Relaxed structures from a DFT study of these cases:
- MoCl5 adsorbed on a full inhibitor layer of (dimethylamino)dimethyl(octyl)silane (bound by SiMe2(nOct)(NMe2) + H* → SiC10H23* + C2H7N; 2.8 per nm²) on amorphous SiO2 with 4.1 OH per nm²
- the reaction O-[C10H23Si]* + MoCl5 → O-MoCl4* + [C10H23Si]Cl at a full inhibitor layer of (dimethylamino)dimethyl(octyl)silane (bound by SiMe2(nOct)(NMe2) + H* → SiC10H23* + C2H7N; 2.8 per nm²) on amorphous SiO2 with 4.1 OH per nm²
- the reaction O-H* + MoCl5 → O-MoCl4* + HCl at a full inhibitor layer of (dimethylamino)dimethyl(octyl)silane (bound by SiMe2(nOct)(NMe2) + H* → SiC10H23* + C2H7N; 2.8 per nm²) on amorphous SiO2 with 4.1 OH per nm²
- MoCl5 adsorbed on a full inhibitor layer of (dimethylamino)dimethyl(octyl)silane (bound by SiMe2(nOct)(NMe2) + H* → SiC10H23* + C2H7N; 2.8 per nm²), less one molecule per cell, on amorphous SiO2 with 4.1 OH per nm²
- the reaction O-H* + MoCl5 → O-MoCl4* + HCl at a full inhibitor layer of (dimethylamino)dimethyl(octyl)silane (bound by SiMe2(nOct)(NMe2) + H* → SiC10H23* + C2H7N; 2.8 per nm²), less one molecule per cell, on amorphous SiO2 with 4.1 OH per nm²
- the reaction O-[C10H23Si]* + MoCl5 → O-MoCl4* + [C10H23Si]Cl at a full inhibitor layer of (dimethylamino)dimethyl(octyl)silane (bound by SiMe2(nOct)(NMe2) + H* → SiC10H23* + C2H7N; 2.8 per nm²), less one molecule per cell, on amorphous SiO2 with 4.1 OH per nm²

They can include metastable forms and reference structures, such as a clean host or a free molecule. Learned potentials proposed many of the starting structures, and made any amorphous part.

A slab (C40Cl5H100MoO60Si33, net moment 1 μB), relaxed in r2SCAN+rVV10 with the first 34 atoms held:
239
Lattice="12.0481 0 0 -0.1842 12.0409 0 0 0 35" pbc="T T F"
H 6.495 8.504 6
H 1.397 2.37 6.221
H 5.891 4.253 6.189
H 11.44 11.547 6.236
O 0.269 11.591 6.618
O 0.771 2.226 6.933
O 8.161 3.645 7.092
H 10.633 4.226 7.212
Si 6.606 3.958 7.436
Si 6.571 8.685 7.449
Si 0.771 0.764 7.654
O 7.192 10.182 7.743
H 2.94 4.14 7.884
Si 9.444 3.98 8.027
O 5.941 2.668 8.148
O 7.549 7.546 8.092
O 5.076 8.57 8.086
O 2.237 0.405 8.21
O 6.488 5.182 8.481
O 9.145 0.083 8.704
O 11.695 0.874 8.784
O 9.067 5.368 8.81
O 3.884 10.753 8.875
O 9.703 2.679 8.951
Si 7.654 6.183 8.968
Si 7.948 10.878 9.001
Si 3.326 0.06 9.346
Si 10.2 1.178 9.301
Si 4.285 9.267 9.312
O 8.806 9.659 9.647
O 2.968 8.441 9.835
O 6.863 11.426 10.101
O 5.329 9.28 10.562
O 2.308 11.819 10.685
Si 3.005 4.293 9.33
O 3.023 5.89 9.448
O 4.476 1.161 9.663
Si 5.365 2.517 9.671
O 4.37 3.737 9.991
O 1.787 3.608 10.159
O 7.307 6.44 10.527
Si 2.861 7.016 10.562
O 6.524 2.647 10.819
O 10.313 1.081 10.909
Si 9.206 9.468 11.208
O 1.417 6.788 11.26
O 10.704 9.973 11.451
O 11.72 3.232 11.578
O 4.145 7.02 11.569
Si 1.286 3.309 11.675
O 8.999 7.959 11.723
Si 7.1 11.463 11.709
O 9.038 3.146 11.83
Si 4.962 8.398 11.907
Si 10.446 2.319 11.961
Si 7.583 2.445 12.037
Si 7.655 7.082 11.963
Si 1.991 0.294 12.126
O 7.87 0.861 12.099
O 8.207 10.373 12.088
O 1.969 1.926 12.218
O 0.302 11.826 12.316
O 6.403 7.992 12.509
O 1.668 4.576 12.646
Si 1.153 6.126 12.719
O 5.849 11.197 12.702
O 3.94 9.233 12.842
Si 11.429 10.587 12.755
O 7.945 5.991 13.109
O 11.675 6.204 13.261
O 0.292 9.361 13.289
O 2.712 11.61 13.263
O 10.731 1.777 13.453
O 7.099 2.811 13.554
O 1.944 7.153 13.718
O 10.36 11.198 13.819
Si 3.332 10.266 13.93
Si 1.15 8.458 14.326
Si 5.929 11.219 14.35
Si 10.259 0.626 14.491
Si 8.284 6.227 14.69
O 6.168 0.708 14.829
O 8.712 0.976 14.805
Si 7.334 1.815 14.833
Si 11.236 6.553 14.814
O 9.699 7.014 14.801
H 7.19 9.406 14.824
H 4.393 5.867 14.89
O 2.279 9.468 14.882
O 7.159 10.365 14.944
O 4.52 10.685 14.917
O 7.141 7.185 15.333
H 2.116 3.711 15.353
O 0.086 7.821 15.362
H 0.8 2.537 15.526
H 5.459 4.577 15.46
O 8.518 4.848 15.474
O 11.531 5.292 15.733
H 7.852 4.207 15.763
C 4.909 5.469 15.771
O 11.059 0.69 15.882
H 10.509 9.572 15.938
C 1.424 3.253 16.066
O 7.174 2.643 16.223
H 4.246 8.52 16.188
H 1.298 11.107 16.379
H 4.139 5.147 16.477
Si 6.007 6.791 16.497
H 2.02 2.693 16.791
C 10.192 10.081 16.847
H 9.112 10.238 16.776
Si 0.373 4.541 16.899
C 5.009 8.288 16.93
H 4.28 1.899 17.085
H 2.269 6.099 17.141
H 5.632 9.176 17.055
H 7.649 11.93 17.093
Si 11.092 11.678 17.16
C 0.888 11.491 17.32
H 1.467 0.471 17.417
H 5.929 11.665 17.368
H 10.568 3.071 17.54
H 8.843 7.209 17.586
C 6.989 0.171 17.725
Si 6.669 2.009 17.713
H 10.371 9.4 17.684
H 7.382 5.25 17.821
C 1.475 5.753 17.815
H 3.403 10.364 17.778
C 4.854 2.36 17.894
H 4.653 3.434 17.894
H 4.495 8.103 17.88
C 6.961 6.242 18.005
C 11.173 3.814 18.065
H 0.919 6.65 18.113
H 1.117 9.594 18.345
H 10.504 4.605 18.417
C 8.105 7.183 18.397
H 9.597 0.855 18.514
H 7.742 8.215 18.5
C 1.394 10.646 18.489
C 10.559 0.382 18.717
C 2.903 10.767 18.667
H 3.16 11.832 18.699
H 7.018 11.866 18.737
H 4.487 1.951 18.841
H 8.65 3.038 18.782
H 2.374 4.031 18.783
H 6.265 6.132 18.846
H 11.628 3.335 18.935
C 2.073 5.054 19.043
H 4.097 5.778 18.954
C 7.614 2.855 19.087
H 10.755 7.4 19.078
H 11.213 1.127 19.171
H 5.47 10.139 19.2
H 7.173 3.844 19.25
H 0.903 10.965 19.421
H 10.2 11.63 19.45
H 9.012 5.681 19.639
C 3.278 5.732 19.682
C 8.8 6.757 19.687
H 1.291 4.941 19.804
H 3.031 6.771 19.931
H 3.303 9.012 19.859
C 3.454 10.098 19.919
C 10.097 7.509 19.952
H 9.89 8.584 20.042
C 4.932 10.408 20.115
Cl 1.832 1.62 20.174
H 5.048 11.496 20.222
H 8.06 1.111 20.298
C 7.598 2.097 20.418
H 8.113 6.887 20.534
H 7.584 9.856 20.472
H 0.779 7.549 20.555
H 6.563 1.91 20.738
H 3.949 3.95 20.69
H 2.885 10.434 20.797
C 3.735 4.999 20.939
H 5.83 5.529 21.004
H 11.013 5.95 21.112
H 9.369 3.023 21.2
C 10.837 7.031 21.194
H 5.524 8.628 21.168
C 5.604 9.716 21.291
C 0.117 7.748 21.408
H -0.054 8.833 21.401
C 7.076 10.097 21.415
C 8.336 2.842 21.525
H 7.153 11.185 21.532
H 2.897 4.976 21.647
C 4.938 5.617 21.637
H 7.884 3.833 21.661
H 4.762 6.691 21.769
H 10.199 7.17 22.076
H 2.821 7.922 22.075
Cl -0.06 11.687 22.088
H 5.079 9.959 22.225
Cl 0.436 3.529 22.308
Mo 1.328 1.487 22.418
H 7.741 8.32 22.468
C 7.789 9.408 22.57
H 8.844 9.69 22.619
H 8.77 1.095 22.708
H 1.009 6.279 22.697
C 0.823 7.359 22.701
Cl 3.525 1.311 22.837
C 8.34 2.096 22.853
H 5.47 3.937 22.884
C 2.137 8.099 22.908
C 5.215 4.999 23.001
H 1.975 9.179 22.969
H 7.304 1.934 23.181
H 7.262 5.624 23.223
H 0.153 7.547 23.548
H 7.33 9.669 23.527
H 10.151 2.952 23.633
H 4.291 5.024 23.595
C 6.318 5.708 23.776
H 6.09 6.779 23.82
H 2.64 7.785 23.825
C 9.109 2.825 23.946
H 8.706 3.838 24.057
Cl 0.909 1.417 24.683
H 9.542 1.125 25.19
H 6.69 4.089 25.174
C 6.488 5.163 25.187
C 9.085 2.118 25.293
H 8.046 1.943 25.599
H 7.311 5.65 25.713
H 5.579 5.318 25.773
H 10.833 3.102 26.055
C 9.809 2.896 26.384
H 9.325 3.871 26.507
H 10.341 1.197 27.618
C 9.836 2.161 27.716
H 8.823 1.966 28.077
H 10.359 2.734 28.483

A slab (C40Cl5H100MoO60Si33, net moment 1 μB), relaxed in r2SCAN+rVV10 with the first 34 atoms held:
239
Lattice="12.0481 0 0 -0.1842 12.0409 0 0 0 35" pbc="T T F"
H 6.495 8.504 6
H 1.397 2.37 6.221
H 5.891 4.253 6.189
H 11.44 11.547 6.236
O 0.269 11.591 6.618
O 0.771 2.226 6.933
O 8.161 3.645 7.092
H 10.633 4.226 7.212
Si 6.606 3.958 7.436
Si 6.571 8.685 7.449
Si 0.771 0.764 7.654
O 7.192 10.182 7.743
H 2.94 4.14 7.884
Si 9.444 3.98 8.027
O 5.941 2.668 8.148
O 7.549 7.546 8.092
O 5.076 8.57 8.086
O 2.237 0.405 8.21
O 6.488 5.182 8.481
O 9.145 0.083 8.704
O 11.695 0.874 8.784
O 9.067 5.368 8.81
O 3.884 10.753 8.875
O 9.703 2.679 8.951
Si 7.654 6.183 8.968
Si 7.948 10.878 9.001
Si 3.326 0.06 9.346
Si 10.2 1.178 9.301
Si 4.285 9.267 9.312
O 8.806 9.659 9.647
O 2.968 8.441 9.835
O 6.863 11.426 10.101
O 5.329 9.28 10.562
O 2.308 11.819 10.685
Si 3.009 4.293 9.33
O 3.032 5.891 9.445
O 4.477 1.16 9.663
Si 5.367 2.515 9.672
O 4.372 3.736 9.993
O 1.789 3.612 10.159
O 7.307 6.437 10.528
Si 2.862 7.014 10.56
O 6.525 2.641 10.822
O 10.313 1.078 10.91
Si 9.206 9.466 11.208
O 1.415 6.779 11.251
O 10.703 9.973 11.453
O 11.722 3.229 11.575
O 4.143 7.021 11.57
Si 1.287 3.309 11.674
O 8.998 7.957 11.721
Si 7.101 11.461 11.71
O 9.041 3.145 11.822
Si 4.96 8.4 11.907
Si 10.447 2.317 11.959
Si 7.588 2.442 12.037
Si 7.652 7.083 11.962
Si 1.988 0.295 12.124
O 7.872 0.857 12.109
O 8.208 10.37 12.088
O 1.971 1.927 12.216
O 0.297 11.83 12.312
O 6.401 7.994 12.506
O 1.668 4.574 12.648
Si 1.152 6.123 12.712
O 5.849 11.192 12.701
O 3.94 9.236 12.843
Si 11.424 10.593 12.756
O 7.936 5.998 13.117
O 11.672 6.199 13.252
O 0.289 9.368 13.293
O 2.705 11.61 13.263
O 10.726 1.782 13.454
O 7.119 2.815 13.558
O 1.943 7.158 13.704
O 10.355 11.206 13.818
Si 3.33 10.27 13.929
Si 1.15 8.459 14.319
Si 5.931 11.219 14.349
Si 10.272 0.633 14.502
Si 8.271 6.259 14.694
O 6.182 0.709 14.816
O 8.731 0.99 14.849
Si 7.344 1.819 14.839
H 4.365 5.982 14.843
Si 11.232 6.55 14.803
O 9.699 7.023 14.794
H 7.183 9.402 14.853
O 2.277 9.468 14.881
O 4.515 10.699 14.915
O 7.157 10.365 14.951
O 7.14 7.248 15.318
H 5.413 4.674 15.404
O 0.089 7.811 15.351
O 8.477 4.897 15.514
H 2.101 3.7 15.65
O 11.528 5.287 15.723
C 4.871 5.569 15.722
H 7.812 4.237 15.759
O 11.108 0.689 15.875
H 0.792 2.538 15.921
H 10.643 9.577 15.903
O 7.153 2.661 16.215
H 4.265 8.649 16.209
C 1.392 3.32 16.392
H 4.096 5.247 16.422
Si 5.988 6.863 16.469
H 1.424 11.121 16.479
H 9.229 10.222 16.726
C 10.31 10.07 16.813
C 5.019 8.368 16.941
Si 0.3 4.686 17.023
H 5.655 9.239 17.117
H 7.361 11.883 17.141
H 4.26 2.426 17.232
H 1.968 2.861 17.199
H 2.198 6.228 17.172
Si 11.168 11.683 17.154
H 1.535 0.535 17.445
C 0.968 11.549 17.378
H 5.616 11.825 17.394
H 8.878 7.075 17.549
H 10.48 9.377 17.642
Si 6.66 2.098 17.732
H 10.467 3.288 17.685
C 6.729 0.232 17.754
C 1.357 6.001 17.841
H 7.256 5.269 17.864
H 4.496 8.144 17.876
C 4.934 2.71 18.045
C 6.912 6.297 17.988
H 0.812 6.943 17.961
H 4.904 3.797 18.149
H 3.457 10.353 18.072
C 11.041 4.07 18.185
C 8.11 7.192 18.323
H 7.821 8.252 18.29
H 10.345 4.878 18.428
H 1.122 9.708 18.515
H 9.5 0.344 18.63
C 1.411 10.763 18.615
C 10.589 0.33 18.71
H 8.831 2.355 18.795
H 6.21 6.293 18.828
H 3.209 11.912 18.835
H 6.707 11.917 18.774
H 7.94 3.838 18.948
H 3.963 5.86 18.894
C 2.911 10.856 18.878
H 10.938 1.333 18.956
H 4.542 2.276 18.97
C 7.838 2.753 19.017
H 11.438 3.665 19.12
H 10.721 7.452 19.109
H 2.026 4.406 19.167
C 1.878 5.495 19.195
H 0.883 11.137 19.502
C 3.198 6.109 19.641
H 3.121 7.204 19.641
H 10.657 11.716 19.551
C 8.729 6.898 19.685
H 8.931 5.822 19.773
H 9.803 8.752 19.844
H 5.361 9.77 19.755
C 10.014 7.677 19.92
H 1.113 5.665 19.963
Cl 1.622 1.884 20.076
C 3.327 10.288 20.231
H 3.01 9.24 20.313
H 5.139 11.425 20.283
H 7.173 1.313 20.513
C 7.457 2.372 20.452
H 8.002 7.128 20.474
C 4.825 10.393 20.483
H 0.589 7.988 20.588
H 5.756 5.38 20.679
H 6.57 2.937 20.767
C 3.649 5.622 21.013
H 2.788 10.823 21.024
H 9.472 2.048 21.113
H 3.52 4.533 21.064
H 5.295 7.014 21.115
C 5.098 5.957 21.341
H 10.913 6.323 21.334
C 10.686 7.396 21.256
H 11.724 9.272 21.349
C 8.593 2.62 21.438
H 8.889 3.677 21.39
C -0.081 8.204 21.43
H 7.216 9.261 21.419
H 7.167 10.992 21.672
H 2.989 6.045 21.781
C 5.262 10.021 21.893
H 9.982 7.62 22.066
C 6.779 10.04 22.056
Cl 3.957 1.649 22.206
H 4.879 9.026 22.158
Mo 1.725 1.835 22.381
H 7.559 5.264 22.425
Cl 0.339 11.995 22.392
Cl 0.772 3.841 22.498
H 4.809 10.719 22.609
C 0.664 7.956 22.739
H 1.604 8.519 22.722
C 5.481 5.672 22.787
H 0.945 6.898 22.797
H 7.212 6.942 22.774
H 7.97 1.184 22.911
C 8.247 2.246 22.872
H 5.23 4.631 23.033
C 6.958 5.917 23.069
H 7.357 2.803 23.193
H 10.285 1.979 23.493
H 4.873 6.296 23.455
C 7.235 9.851 23.497
H 8.324 9.816 23.574
C 9.388 2.506 23.845
H 9.64 3.574 23.83
H 6.842 8.922 23.916
H 11.584 9.378 23.928
C 11.915 8.337 23.981
H 11.026 7.715 24.097
H 6.88 10.67 24.127
C 7.335 5.695 24.526
Cl 1.94 1.735 24.672
H 8.399 5.868 24.699
H 7.11 4.672 24.837
H 0.466 8.226 24.886
H 6.777 6.368 25.182
H 8.845 1.004 25.283
C 9.089 2.074 25.273
H 8.192 2.592 25.633
H 11.136 1.817 25.865
C 10.243 2.336 26.231
H 10.488 3.405 26.214
H 9.715 0.832 27.7
C 9.942 1.9 27.658
H 9.077 2.435 28.056
H 10.787 2.087 28.323

A slab (C40Cl5H100MoO60Si33, net moment 1 μB), relaxed in r2SCAN+rVV10 with the first 34 atoms held:
239
Lattice="12.0481 0 0 -0.1842 12.0409 0 0 0 35" pbc="T T F"
H 6.495 8.504 6
H 1.397 2.37 6.221
H 5.891 4.253 6.189
H 11.44 11.547 6.236
O 0.269 11.591 6.618
O 0.771 2.226 6.933
O 8.161 3.645 7.092
H 10.633 4.226 7.212
Si 6.606 3.958 7.436
Si 6.571 8.685 7.449
Si 0.771 0.764 7.654
O 7.192 10.182 7.743
H 2.94 4.14 7.884
Si 9.444 3.98 8.027
O 5.941 2.668 8.148
O 7.549 7.546 8.092
O 5.076 8.57 8.086
O 2.237 0.405 8.21
O 6.488 5.182 8.481
O 9.145 0.083 8.704
O 11.695 0.874 8.784
O 9.067 5.368 8.81
O 3.884 10.753 8.875
O 9.703 2.679 8.951
Si 7.654 6.183 8.968
Si 7.948 10.878 9.001
Si 3.326 0.06 9.346
Si 10.2 1.178 9.301
Si 4.285 9.267 9.312
O 8.806 9.659 9.647
O 2.968 8.441 9.835
O 6.863 11.426 10.101
O 5.329 9.28 10.562
O 2.308 11.819 10.685
Si 3.007 4.297 9.33
O 3.02 5.893 9.455
O 4.475 1.162 9.663
Si 5.365 2.517 9.672
O 4.373 3.741 9.99
O 1.789 3.613 10.157
O 7.309 6.44 10.529
Si 2.856 7.019 10.569
O 6.521 2.645 10.826
O 10.312 1.08 10.908
Si 9.205 9.467 11.209
O 1.413 6.788 11.272
O 10.701 9.98 11.445
O 11.721 3.238 11.564
O 4.14 7.025 11.576
Si 1.286 3.314 11.672
O 8.998 7.959 11.727
Si 7.102 11.461 11.709
O 9.039 3.15 11.817
Si 10.448 2.325 11.95
Si 4.958 8.404 11.909
Si 7.588 2.443 12.037
Si 7.652 7.083 11.967
Si 1.99 0.304 12.121
O 7.874 0.858 12.1
O 8.21 10.373 12.09
O 1.974 1.935 12.213
O 0.296 11.847 12.296
O 6.4 7.996 12.51
O 1.665 4.575 12.651
Si 1.146 6.122 12.73
Si 11.441 10.596 12.738
O 5.851 11.192 12.702
O 3.937 9.242 12.842
O 7.929 5.996 13.121
O 0.335 9.376 13.231
O 11.668 6.186 13.279
O 2.704 11.62 13.263
O 10.735 1.785 13.438
O 7.129 2.803 13.564
O 1.934 7.152 13.731
O 10.392 11.196 13.829
Si 3.328 10.279 13.929
Si 1.148 8.477 14.304
Si 5.937 11.206 14.35
Si 10.3 0.633 14.489
Si 8.262 6.235 14.704
O 6.203 0.693 14.827
O 8.751 0.959 14.824
Si 7.37 1.798 14.836
H 4.434 5.864 14.793
Si 11.223 6.573 14.821
O 9.681 7.015 14.806
H 7.167 9.372 14.84
O 2.271 9.483 14.88
O 7.152 10.334 14.944
O 4.515 10.701 14.915
O 7.121 7.2 15.346
O 0.044 7.881 15.318
H 5.426 4.568 15.471
O 8.492 4.867 15.505
H 2.18 3.844 15.695
C 4.879 5.481 15.718
H 7.837 4.205 15.773
O 11.556 5.355 15.792
O 11.144 0.732 15.851
H 0.883 2.7 16.058
H 4.186 8.527 16.139
H 10.68 9.592 16.093
O 7.203 2.622 16.225
H 4.056 5.202 16.381
H 1.431 11.257 16.407
C 1.503 3.497 16.481
Si 5.953 6.803 16.476
H 9.239 10.323 16.788
C 4.934 8.292 16.893
C 10.312 10.17 16.939
H 5.546 9.183 17.046
H 4.323 1.862 17.073
Si 0.407 4.866 17.096
H 2.115 6.668 17.092
H 7.662 11.885 17.102
Si 11.204 11.786 17.173
H 2.113 3.064 17.278
C 1.001 11.612 17.35
H 5.937 11.642 17.359
H 1.58 0.587 17.492
C 6.999 0.137 17.724
Si 6.699 1.98 17.71
H 0.577 7.186 17.722
H 8.763 7.209 17.658
C 1.308 6.37 17.775
H 4.401 8.089 17.828
H 10.431 9.554 17.836
H 3.512 10.56 17.83
C 4.887 2.341 17.879
H 4.687 3.413 17.85
H 10.644 3.444 17.892
H 7.272 5.274 17.883
C 6.853 6.273 18.025
C 11.233 4.244 18.348
H 1.225 9.673 18.293
C 7.986 7.223 18.433
H 9.644 0.868 18.518
H 7.628 8.261 18.473
C 1.477 10.722 18.501
H 10.543 5.041 18.639
H 3.807 5.593 18.649
C 10.679 0.567 18.689
H 8.724 2.949 18.708
C 2.977 10.851 18.741
H 7.012 11.829 18.739
H 4.505 1.957 18.829
H 6.123 6.192 18.843
H 3.209 11.911 18.905
H 11.245 1.448 18.997
C 7.695 2.808 19.057
H 7.305 3.816 19.225
H 2.735 4.311 19.176
C 1.843 6.276 19.208
H 10.562 7.583 19.249
H 11.705 3.852 19.252
H 5.542 9.996 19.279
C 3.034 5.344 19.387
H 0.947 10.984 19.428
H 2.135 7.276 19.549
H 10.492 11.896 19.52
H 8.842 5.778 19.773
C 8.61 6.851 19.774
H 3.32 8.98 19.764
H 1.041 5.957 19.886
C 3.498 10.05 19.926
C 9.872 7.636 20.103
H 8.087 1.039 20.25
H 9.627 8.699 20.224
C 4.98 10.288 20.173
Cl 1.722 1.961 20.316
H 5.15 11.367 20.288
C 7.713 2.059 20.393
H 5.537 4.51 20.374
H 7.868 6.995 20.57
H 7.593 9.722 20.709
H 6.69 1.953 20.783
H 4.273 3.382 20.813
C 3.628 5.422 20.789
H 0.358 8.175 20.828
H 2.926 10.313 20.827
H 4.04 6.426 20.945
H 9.585 2.902 21.003
C 4.692 4.364 21.059
H 10.933 6.101 21.163
H 5.481 8.478 21.232
C 10.597 7.131 21.343
C 8.588 2.741 21.436
C 5.561 9.564 21.379
H 2.821 5.31 21.524
C 7.02 9.937 21.62
H 8.191 3.74 21.659
C 11.794 7.995 21.721
H 7.088 11.022 21.77
H 11.44 8.981 22.047
H 6.79 5.761 22.191
H 9.899 7.078 22.188
H 2.49 8.301 22.217
Cl -0.113 11.943 22.156
Cl 3.924 0.789 22.33
H 4.97 9.794 22.276
H 9.106 0.936 22.478
Mo 1.761 1.303 22.535
C 5.207 4.345 22.495
H 0.92 6.378 22.491
H 5.865 3.477 22.63
C 8.726 1.938 22.722
H 7.604 8.132 22.668
H 5.322 6.476 22.83
C 0.62 7.384 22.809
C 7.644 9.215 22.805
C 5.973 5.598 22.905
H 8.692 9.495 22.942
Cl 1.386 3.418 23.147
C 1.863 8.211 23.108
H 7.736 1.782 23.171
H 4.365 4.197 23.184
H 10.614 2.803 23.257
H 1.596 9.223 23.429
C 9.651 2.592 23.738
H 0.027 7.25 23.721
H 7.113 9.449 23.731
H 2.469 7.762 23.898
H 9.245 3.57 24.024
C 6.533 5.5 24.317
H 7.195 4.635 24.413
H 7.102 6.39 24.59
H 10.352 0.801 24.702
Cl 1.814 0.669 24.751
C 9.883 1.752 24.986
H 5.729 5.38 25.048
H 8.917 1.49 25.436
H 11.704 2.734 25.568
C 10.752 2.448 26.027
H 10.267 3.382 26.332
H 11.527 0.656 26.965
C 11.016 1.58 27.249
H 10.082 1.303 27.743
H 11.642 2.093 27.981

A slab (C40H100O60Si33), relaxed in r2SCAN+rVV10 with the first 34 atoms held:
233
Lattice="12.0481 0 0 -0.1842 12.0409 0 0 0 37.5" pbc="T T F"
H 6.495 8.504 6
H 1.397 2.37 6.221
H 5.891 4.253 6.189
H 11.44 11.547 6.236
O 0.269 11.591 6.618
O 0.771 2.226 6.933
O 8.161 3.645 7.092
H 10.633 4.226 7.212
Si 6.606 3.958 7.436
Si 6.571 8.685 7.449
Si 0.771 0.764 7.654
O 7.192 10.182 7.743
H 2.94 4.14 7.884
Si 9.444 3.98 8.027
O 5.941 2.668 8.148
O 7.549 7.546 8.092
O 5.076 8.57 8.086
O 2.237 0.405 8.21
O 6.488 5.182 8.481
O 9.145 0.083 8.704
O 11.695 0.874 8.784
O 9.067 5.368 8.81
O 3.884 10.753 8.875
O 9.703 2.679 8.951
Si 7.654 6.183 8.968
Si 7.948 10.878 9.001
Si 3.326 0.06 9.347
Si 10.2 1.178 9.301
Si 4.285 9.267 9.312
O 8.806 9.659 9.647
O 2.968 8.441 9.835
O 6.863 11.426 10.101
O 5.329 9.28 10.562
O 2.308 11.819 10.685
Si 3.007 4.296 9.33
O 3.017 5.893 9.456
O 4.475 1.162 9.663
Si 5.365 2.517 9.672
O 4.373 3.741 9.99
O 1.789 3.611 10.157
O 7.308 6.44 10.528
Si 2.855 7.019 10.57
O 6.522 2.645 10.826
O 10.314 1.08 10.907
Si 9.206 9.466 11.208
O 1.413 6.79 11.275
O 10.703 9.978 11.444
O 11.72 3.239 11.563
O 4.138 7.025 11.578
Si 1.286 3.313 11.671
O 8.998 7.958 11.725
Si 7.103 11.46 11.709
O 9.039 3.149 11.819
Si 10.448 2.324 11.949
Si 4.958 8.403 11.909
Si 7.589 2.44 12.036
Si 7.651 7.084 11.965
Si 1.991 0.303 12.122
O 7.878 0.856 12.096
O 8.212 10.372 12.09
O 1.972 1.934 12.215
O 0.298 11.843 12.296
O 6.4 7.996 12.509
O 1.665 4.575 12.65
Si 1.146 6.122 12.732
Si 11.443 10.592 12.738
O 5.856 11.189 12.707
O 3.936 9.24 12.844
O 7.928 5.997 13.119
O 0.335 9.37 13.231
O 11.669 6.182 13.284
O 2.706 11.62 13.264
O 10.74 1.784 13.437
O 7.129 2.795 13.563
O 1.937 7.15 13.734
O 10.397 11.192 13.831
Si 3.328 10.278 13.929
Si 1.149 8.474 14.306
Si 5.94 11.2 14.355
Si 10.307 0.63 14.487
Si 8.258 6.241 14.702
O 6.21 0.684 14.84
O 8.756 0.95 14.818
Si 7.377 1.789 14.834
H 4.405 5.892 14.794
Si 11.219 6.573 14.824
O 9.678 7.019 14.805
H 7.165 9.362 14.849
O 2.272 9.481 14.881
O 4.516 10.696 14.916
O 7.151 10.324 14.951
O 7.116 7.208 15.339
O 0.047 7.876 15.322
H 5.422 4.594 15.431
H 2.169 3.904 15.514
O 8.486 4.872 15.502
C 4.87 5.498 15.704
O 11.152 0.737 15.848
H 7.834 4.204 15.763
O 11.539 5.357 15.803
H 0.933 2.709 15.922
H 10.709 9.602 16.094
O 7.218 2.617 16.22
H 4.184 8.555 16.161
C 1.552 3.515 16.328
H 4.061 5.198 16.375
H 1.476 11.318 16.393
Si 5.946 6.813 16.469
H 9.277 10.316 16.823
C 4.936 8.302 16.906
C 10.354 10.174 16.949
Si 0.457 4.835 17.044
H 4.371 1.751 17.073
H 2.223 3.082 17.074
H 2.192 6.614 17.095
H 5.556 9.187 17.069
Si 11.234 11.798 17.17
H 7.77 11.91 17.176
C 1.034 11.641 17.341
H 6.046 11.62 17.388
H 1.598 0.617 17.513
H 8.73 7.262 17.636
Si 6.732 1.98 17.714
H 0.649 7.152 17.698
C 7.081 0.148 17.768
H 4.68 3.355 17.762
H 7.286 5.282 17.837
C 1.363 6.322 17.754
H 4.409 8.089 17.843
H 10.5 9.557 17.842
C 4.909 2.292 17.855
H 10.753 3.354 17.878
H 3.563 10.647 17.869
C 6.851 6.269 18.008
H 1.289 9.679 18.22
C 11.354 4.147 18.328
C 7.973 7.224 18.429
H 9.74 0.997 18.497
H 7.595 8.251 18.527
C 1.503 10.726 18.475
H 8.713 3.089 18.62
C 10.729 0.581 18.695
H 10.674 4.925 18.686
H 3.779 5.363 18.687
H 4.53 1.953 18.823
H 6.128 6.154 18.829
C 2.989 10.886 18.773
H 7.075 11.868 18.797
C 7.714 2.88 19.021
H 3.189 11.943 18.987
H 11.364 1.388 19.062
H 11.877 3.731 19.193
H 7.261 3.862 19.181
H 2.607 4.166 19.198
C 1.86 6.194 19.198
H 10.576 7.579 19.226
H 5.542 10.057 19.328
C 2.973 5.178 19.41
H 0.937 10.935 19.394
H 2.216 7.171 19.545
H 10.434 11.886 19.497
H 8.901 5.737 19.666
C 8.639 6.8 19.733
H 3.32 8.982 19.726
H 1.021 5.937 19.856
C 3.488 10.045 19.94
C 9.887 7.598 20.081
H 9.625 8.653 20.233
C 4.963 10.276 20.232
H 8.304 1.196 20.261
C 7.851 2.186 20.379
H 5.425 4.276 20.392
H 5.125 11.342 20.438
H 7.914 6.878 20.553
H 7.561 9.552 20.727
H 6.86 2.017 20.822
C 3.542 5.225 20.822
H 0.403 8.071 20.8
H 2.892 10.27 20.835
H 4.148 3.171 20.862
H 9.675 3.203 20.855
H 3.97 6.22 20.996
C 4.587 4.149 21.09
H 10.94 6.038 21.112
H 5.403 8.386 21.165
C 8.71 3.001 21.339
C 10.618 7.07 21.309
C 5.523 9.455 21.385
H 8.245 3.982 21.501
H 2.723 5.118 21.545
C 6.995 9.758 21.643
C 11.828 7.912 21.689
H 7.109 10.832 21.835
H 11.494 8.91 22.003
H 6.653 5.598 22.152
H 9.925 7.011 22.157
H 2.534 8.106 22.162
H 4.942 9.644 22.297
H 9.384 1.33 22.511
C 5.126 4.136 22.518
H 0.881 6.259 22.491
H 5.792 3.273 22.639
H 7.493 7.891 22.623
C 8.955 2.326 22.679
C 0.63 7.285 22.786
C 7.583 8.965 22.801
C 5.889 5.395 22.913
H 5.218 6.26 22.908
H 8.641 9.195 22.95
H 10.853 3.244 23.087
C 1.914 8.056 23.061
H 7.996 2.158 23.188
H 4.297 3.981 23.22
H 1.701 9.084 23.371
C 9.881 3.127 23.584
H 9.486 4.144 23.702
H 0.037 7.198 23.704
H 7.061 9.189 23.734
H 2.507 7.588 23.848
H 7.232 4.42 24.304
C 6.544 5.268 24.28
H 7.109 6.164 24.545
H 10.48 1.479 24.827
C 10.082 2.494 24.953
H 5.794 5.103 25.057
H 11.967 3.443 25.35
H 9.108 2.375 25.443
C 11.011 3.289 25.862
H 10.588 4.288 26.023
H 11.712 1.626 27.054
C 11.253 2.607 27.2
H 10.316 2.454 27.74
H 11.915 3.192 27.839
